Calculated properties

gas-phase reaction IrH(CO)4 → Ir(CO)4 + H by PBE0-D3(BJ) (remark: not checked against measurements) => reaction enthalpy at 298 K 293.7 kJ/mol, reaction entropy at 298 K and 1 bar 113 J/(mol K)
iridium (Fm-3m, #225), freestanding 1.73-nm-thick (100)-oriented thin film, 9-atomic-layer-thick film by r2SCAN meta-GGA => density of states at the Fermi level 0.868 states/(eV atom)
SiOCN (amorphous, 11 at% H, model formula Si40O40N18C10H14), one Kr atom, closest guest–host pair Kr···O at 2.57 Å, in one cell's bottleneck, bounded by a ring of 7 Si, 2 N and 5 O and centred 1.83 Å from the nearest atom of the glass without the guest by rev-vdW-DF2 on r2SCAN+rVV10 geometries (remark: not checked against measurements; the glass is a bond-switching model) => barrier to permeation (highest point of the easiest path through the glass, relative to the free gas) 3.50 eV, barrier to diffusion (highest point of the easiest path through the glass, relative to the lowest site) 3.86 eV
the aqueous cleavage of the Sc-O bond of Sc(OH)2(H2O)-OSc(OH)2(H2O) (a cluster model of Sc2O3) by OH⁻, 3 further explicit waters, etchant at 1 mol/L, hydrolysis by ωB97M-V/SMD//B3LYP-D4 (remark: this method missed its lab check; the change with temperature is unreliable; the metal has fewer neighbors than in many solids, so may react far more easily than its film; the metal may hold too few waters; ωB97M-V's barriers on metals are below measured ones; forms with a further bridge, which can be much lower, were left out) => Gibbs energy barrier at 80 °C (largest rise from the reactants or any minimum reached first) 56.3 kJ/mol, log10 of the Eyring rate per bond in s⁻¹ (80 °C, 1 mol/L of etchant) 4.5